Computed values

Formula & Space group & System & Functional & Remark & Result \\
\hline
BaPb$_{2}$O$_{5}$ & C2/c & - & r²SCAN+rVV10 & - & calculated density 7.83 g/cm³; formation energy ΔE$_{cp}$ relative to the most competing phases 81 meV per atom; cohesive energy E$_{c}$ 4.38 eV per atom \\
defect chalcopyrite HgAl2Se4 & I-4 & (100) surface & HSE06, with the vacuum from r²SCAN+rVV10 & - & HSE06 depth of the valence band maximum below the vacuum level 7.11 eV; depth of the HSE06 conduction band edge below the vacuum level at the most stable surface 4.71 eV \\
BaAg$_{2}$S$_{2}$ & I4$_{1}$/amd & - & r²SCAN & - & net spin moment 0.00 μB/atom \\
CsCoSn$_{4}$ & I4/mcm & - & PBE & - & calculated bandgap 0.00 eV \\
Ni2P & Fm-3m & (110) surface, no spin & PBE & - & surface energy 1.26 J/m^2 \\
Tl2CuScCl6 & R3 & - & r²SCAN+rVV10 & - & formation enthalpy -1.63 eV per atom \\
LaRu & Pm$\bar{3}$m & - & PBE & - & net spin moment 0.00 μB/atom \\
Ti$_{5}$NiSb$_{2}$ & I4/mcm & (100) slab & r²SCAN & - & surface energy 1.24 J/m^2 \\
ErPt$_{2}$Si$_{2}$ & I4/mmm & (112) slab & r²SCAN & - & WF 4.40 eV \\
PtPb & P6/mmm & - & PBE & - & net spin moment 0.00 μB/atom \\
La3WO6(BO3) & P63 & - & r²SCAN & - & net spin moment 0.00 μB/atom \\
spinel MgRh$_{2}$O$_{4}$ & - & compare: mixture & RPBE & - & RPBE band gap 1.11 eV \\
germanium-doped GaSb containing 33 mol% AlSb, with a dopant concentration of 10^16.6 cm⁻³, grown at 700 °C and anion share 0.5 & - & - & VASP (PBEsol with hybrid band edges) & - & log₁₀ of the hole density in cm⁻³ 16.84; log10 dopant solubility [cm^-3] 20.26; supersaturation in energy terms -1.04 eV \\
LiBa$_{3}$Pd$_{6}$Ag$_{2}$ & R$\bar{3}$m & (0001) slab & r²SCAN & - & surface energy 0.58 J/m^2 \\
CsSr$_{4}$Ge$_{5}$ & Cmcm & - & PBE & - & net spin moment 0.00 μB/atom \\
Ba$_{5}$Al$_{4}$Si$_{4}$H$_{6}$ & R$\bar{3}$m & - & r²SCAN+rVV10 & - & calculated density 3.80 g/cm³; formation energy ΔE$_{cp}$ relative to the most competing phases 22 meV per atom; cohesive energy E$_{c}$ 3.68 eV per atom \\
AcRhGe & Pnma & - & r²SCAN & - & net spin moment 0.00 μB/atom \\
Li$_{3}$Sr$_{3}$Si$_{2}$P$_{2}$ & R3m & - & r²SCAN & - & net spin moment 0.00 μB/atom \\
ThB$_{2}$C & R$\bar{3}$m & - & r²SCAN+rVV10 & - & net spin moment 0.00 μB/atom \\
TaSb & P$\bar{6}$m2 & - & r²SCAN+rVV10 & - & formation enthalpy 0.00 eV per atom \\
BiGaS$_{3}$ & Ama2 & - & HSE06 & - & calculated bandgap 2.38 eV \\
La2Sc2Sn2C & I4/mmm & (001) surface & PET-MAD, on structures that it relaxed and DFT didn't & on (001), nearest to Sc & MLIP energy of adjacent coadsorbed N$_{2}$ fragments (MLIP-relaxed structures) -0.82 eV \\
LiCuSnF$_{6}$ & P312 & - & r²SCAN & - & calculated bandgap 0.00 eV \\
CsCaPO4 & I-4 & - & r²SCAN+rVV10 & - & calculated density 2.95 g/cm³; cohesive energy E$_{c}$ 5.39 eV per atom \\